At the r2SCAN+rVV10 level, a Si atom (in ClH2Si; bonded to 2 H and Cl, and to F of the surface) of reacted SiH2Cl2 (split into ClFH2Si (with F from the slab, with no bond to the surface) and Cl (on Al)) on AlN(10-10), with one F on each top Al and one H on each top N (coverage 1.08 per nm²) (remark: other products may be lower) shows a silicon–hydrogen bond length of 1.47 Å, a silicon–chlorine bond length of 2.04 Å, a d(Si–F_surf) of 1.60 Å and a height along the surface normal, measured from the adsorbate-free slab's topmost heavy atom of 2.3 Å.